DFT results

| Formula | Symmetry | Theory | Result |
|---|---|---|---|
| cubic TaNbCrFe | F$\bar{4}$3m, #216 | r²SCAN | ħω_p (intraband, unscreened) 3.58 eV; position of the lowest plasmon resonance 11.32 eV; solar-weighted absorptance of an optically thick sample 38 %; visible transmittance T$_{vis}$ at a film thickness of 10 nm 11 %; mean ε2 over 800–2500 nm (interband only, no Drude term) 49 |
| MgZrIr4Zn2 | P4/mmm | r²SCAN | ħω_p (intraband, unscreened) 5.72 eV; position of the lowest plasmon resonance 15.49 eV; solar-weighted absorptance of an optically thick sample 43 %; visible transmittance T$_{vis}$ at a film thickness of 10 nm 19 %; hyperbolic window width 0.00 eV; mean ε2 over 800–2500 nm (interband only, no Drude term) 21 |
| orthorhombic Sc$_{2}$RhIrGa$_{4}$ | Amm2, #38 | r²SCAN | ħω_p (intraband, unscreened) 4.78 eV; lowest unscreened intraband plasma energy over electric-field directions 4.36 eV; position of the lowest plasmon resonance 16.06 eV; plasmonic figure of merit −ε′/ε″ at 633 nm 0.24; solar-weighted absorptance of an optically thick sample 42 %; visible transmittance T$_{vis}$ at a film thickness of 10 nm 33 % |
| monoclinic Mg$_{4}$PdAu$_{5}$ | C2/m, #12 | r²SCAN | ħω_p (intraband, unscreened) 6.69 eV; lowest unscreened intraband plasma energy over electric-field directions 5.93 eV; plasmonic figure of merit −ε′/ε″ at 633 nm 1.5; solar-weighted absorptance of an optically thick sample 20 %; visible transmittance T$_{vis}$ at a film thickness of 10 nm 31 %; hyperbolic window width 0.00 eV |
| tetragonal YMgIn$_{2}$ | P4/mmm, #123 | r²SCAN | ħω_p (intraband, unscreened) 5.12 eV; position of the lowest plasmon resonance 12.35 eV; plasmonic figure of merit −ε′/ε″ at 633 nm 0.22; solar-weighted absorptance of an optically thick sample 37 %; visible transmittance T$_{vis}$ at a film thickness of 10 nm 15 %; hyperbolic window width 0.00 eV |
| monoclinic CuPdTe$_{2}$ | C2/m, #12 | r²SCAN | ħω_p (intraband, unscreened) 3.83 eV; lowest unscreened intraband plasma energy over electric-field directions 3.22 eV; position of the lowest plasmon resonance 16.66 eV; plasmonic figure of merit −ε′/ε″ at 633 nm 0.58; solar-weighted absorptance of an optically thick sample 40 %; visible transmittance T$_{vis}$ at a film thickness of 10 nm 38 % |
| hexagonal Pd$_{2}$ZrSn | P6$_{3}$/mmc, #194 | r²SCAN | ħω_p (intraband, unscreened) 3.80 eV; lowest unscreened intraband plasma energy over electric-field directions 2.54 eV; position of the lowest plasmon resonance 13.24 eV; solar-weighted absorptance of an optically thick sample 50 %; visible transmittance T$_{vis}$ at a film thickness of 10 nm 24 %; hyperbolic window width 0.00 eV |
| tetragonal Fe$_{2}$NiRh | I4/mmm, #139 | r²SCAN | ħω_p (intraband, unscreened) 6.16 eV; lowest unscreened intraband plasma energy over electric-field directions 6.03 eV; solar-weighted absorptance of an optically thick sample 38 %; visible transmittance T$_{vis}$ at a film thickness of 10 nm 16 %; hyperbolic window width 0.00 eV; mean ε2 over 800–2500 nm (interband only, no Drude term) 21 |
| ScMoGe | Pnma | r²SCAN | ħω_p (intraband, unscreened) 3.02 eV; lowest unscreened intraband plasma energy over electric-field directions 2.48 eV; position of the lowest plasmon resonance 18.35 eV; solar-weighted absorptance of an optically thick sample 47 %; visible transmittance T$_{vis}$ at a film thickness of 10 nm 20 %; hyperbolic window width 0.00 eV |
| tetragonal SrIr$_{2}$Ge$_{2}$ | I4/mmm, #139 | r²SCAN | ħω_p (intraband, unscreened) 4.02 eV; lowest unscreened intraband plasma energy over electric-field directions 3.43 eV; position of the lowest plasmon resonance 15.16 eV; solar-weighted absorptance of an optically thick sample 52 %; visible transmittance T$_{vis}$ at a film thickness of 10 nm 34 %; hyperbolic window width 0.21 eV |
| tetragonal Ta$_{4}$Nb | I4/m, #87 | r²SCAN | ħω_p (intraband, unscreened) 7.74 eV; lowest unscreened intraband plasma energy over electric-field directions 7.47 eV; position of the lowest plasmon resonance 22.34 eV; plasmonic figure of merit −ε′/ε″ at 633 nm 0.52; solar-weighted absorptance of an optically thick sample 32 %; visible transmittance T$_{vis}$ at a film thickness of 10 nm 41 % |
| Ag6ZnAl5 | C2/m | r²SCAN | ħω_p (intraband, unscreened) 6.48 eV; lowest unscreened intraband plasma energy over electric-field directions 6.18 eV; position of the lowest plasmon resonance 12.68 eV; plasmonic figure of merit −ε′/ε″ at 633 nm 0.37; solar-weighted absorptance of an optically thick sample 28 %; visible transmittance T$_{vis}$ at a film thickness of 10 nm 13 % |
| cubic MgNiRhSn | F$\bar{4}$3m, #216 | r²SCAN | ħω_p (intraband, unscreened) 5.95 eV; position of the lowest plasmon resonance 15.59 eV; plasmonic figure of merit −ε′/ε″ at 633 nm 0.07; solar-weighted absorptance of an optically thick sample 43 %; visible transmittance T$_{vis}$ at a film thickness of 10 nm 39 %; mean ε2 over 800–2500 nm (interband only, no Drude term) 11 |
| Y4PtIn | F-43m | r²SCAN | ħω_p (intraband, unscreened) 1.46 eV; position of the lowest plasmon resonance 12.49 eV; solar-weighted absorptance of an optically thick sample 45 %; visible transmittance T$_{vis}$ at a film thickness of 10 nm 22 %; mean ε2 over 800–2500 nm (interband only, no Drude term) 33 |
| Sr2PtCuN | P4/mmm | r²SCAN | ħω_p (intraband, unscreened) 1.57 eV; lowest unscreened intraband plasma energy over electric-field directions 1.22 eV; position of the lowest plasmon resonance 9.93 eV; solar-weighted absorptance of an optically thick sample 59 %; visible transmittance T$_{vis}$ at a film thickness of 10 nm 31 %; hyperbolic window width 0.00 eV |
| cubic HfTaFeCo | F$\bar{4}$3m, #216 | r²SCAN | ħω_p (intraband, unscreened) 4.06 eV; position of the lowest plasmon resonance 20.08 eV; solar-weighted absorptance of an optically thick sample 46 %; visible transmittance T$_{vis}$ at a film thickness of 10 nm 20 %; mean ε2 over 800–2500 nm (interband only, no Drude term) 24 |
| orthorhombic Hf$_{3}$Nb$_{2}$B$_{6}$ | Cmmm, #65 | r²SCAN | ħω_p (intraband, unscreened) 4.34 eV; lowest unscreened intraband plasma energy over electric-field directions 3.00 eV; position of the lowest plasmon resonance 21.66 eV; solar-weighted absorptance of an optically thick sample 48 %; visible transmittance T$_{vis}$ at a film thickness of 10 nm 27 %; hyperbolic window width 0.00 eV |
| orthorhombic ZrRuRhPt | Pmmm, #47 | r²SCAN | ħω_p (intraband, unscreened) 5.92 eV; lowest unscreened intraband plasma energy over electric-field directions 5.64 eV; position of the lowest plasmon resonance 12.79 eV; plasmonic figure of merit −ε′/ε″ at 633 nm 0.11; solar-weighted absorptance of an optically thick sample 38 %; visible transmittance T$_{vis}$ at a film thickness of 10 nm 21 % |
| YMg5Au2 | Immm | r²SCAN | ħω_p (intraband, unscreened) 5.70 eV; lowest unscreened intraband plasma energy over electric-field directions 5.56 eV; position of the lowest plasmon resonance 10.32 eV; plasmonic figure of merit −ε′/ε″ at 633 nm 0.92; solar-weighted absorptance of an optically thick sample 27 %; visible transmittance T$_{vis}$ at a film thickness of 10 nm 28 % |
| monoclinic Sc$_{8}$Co$_{2}$Ru | C2/m, #12 | r²SCAN | ħω_p (intraband, unscreened) 2.29 eV; lowest unscreened intraband plasma energy over electric-field directions 1.57 eV; position of the lowest plasmon resonance 13.18 eV; solar-weighted absorptance of an optically thick sample 48 %; visible transmittance T$_{vis}$ at a film thickness of 10 nm 22 %; hyperbolic window width 0.00 eV |
| tau-MnAl | P4/mmm | r²SCAN | ħω_p (intraband, unscreened) 4.11 eV; lowest unscreened intraband plasma energy over electric-field directions 3.27 eV; position of the lowest plasmon resonance 17.48 eV; plasmonic figure of merit −ε′/ε″ at 633 nm 0.01; solar-weighted absorptance of an optically thick sample 44 %; visible transmittance T$_{vis}$ at a film thickness of 10 nm 28 % |
| rhombohedral Hf$_{2}$GaC | R3m, #160 | r²SCAN | ħω_p (intraband, unscreened) 4.15 eV; lowest unscreened intraband plasma energy over electric-field directions 1.67 eV; position of the lowest plasmon resonance 17.87 eV; solar-weighted absorptance of an optically thick sample 47 %; visible transmittance T$_{vis}$ at a film thickness of 10 nm 34 %; hyperbolic window width 0.14 eV |
| monoclinic V$_{4}$W$_{5}$Mo$_{4}$ | C2/m, #12 | r²SCAN | ħω_p (intraband, unscreened) 6.30 eV; lowest unscreened intraband plasma energy over electric-field directions 6.16 eV; position of the lowest plasmon resonance 10.91 eV; plasmonic figure of merit −ε′/ε″ at 633 nm 0.05; solar-weighted absorptance of an optically thick sample 35 %; visible transmittance T$_{vis}$ at a film thickness of 10 nm 17 % |
| monoclinic Sc$_{3}$Mg$_{2}$Ga$_{4}$ | C2/m, #12 | r²SCAN | ħω_p (intraband, unscreened) 3.58 eV; lowest unscreened intraband plasma energy over electric-field directions 3.29 eV; position of the lowest plasmon resonance 14.04 eV; solar-weighted absorptance of an optically thick sample 43 %; visible transmittance T$_{vis}$ at a film thickness of 10 nm 26 %; hyperbolic window width 0.00 eV |